Simulation summary

Within GW (G0W0@PBE), 2H-CuAlO2 (space group P63/mmc) (-4.5% uniaxial strain along [0001], other dimensions held) is found to have a calculated band gap of 3.30 eV. Within DFT (LDA), rhombohedral TiVSi (space group #160) (under 3 GPa) is found to have a density of states within about 0.4 eV of the Fermi level of 0.938 states/eV per atom. monoclinic Ti3MoSi3Ge (space group #6) ((001) plane strained biaxially by +1%) was studied in DFT-PBEsol, where its longest distance from Ti to its first shell of neighbours equals 2.969 Å and its strain normal to the (001) plane equals -0.864 %. SnGeSSe (space group Pm) (+3% biaxial strain in the (001) plane, other dimensions held) was studied in r²SCAN+rVV10, where its hole mass (harmonic mean over directions) equals 0.459 m_e, its energy relative to the unstrained cell equals 11.67 meV/atom and its mean in-plane stress, positive in tension equals 2.350 GPa. Within mBJ, tetragonal Sr2PbSnO6 (space group #87) (under 6 GPa) is found to have a mean electron mass of 0.34 m_e. Within optB88-vdW, orthorhombic Ge2SSe (space group #31) is found to have a lowest optical phonon at the zone centre (negative if imaginary) of 28.22 cm⁻¹. tetragonal SrIn2Si2 (space group #139) was studied in DFT-PBE, where its bulk modulus equals 47 GPa. m-ZrO2 was studied in DFT-PBEsol, where its energy of formation equals -3.57 eV/atom. As measured, ZrO2 (P21/c) has a formation enthalpy of -263.04 kcal/mol (α, monoclinic, single crystal, 298.15 K).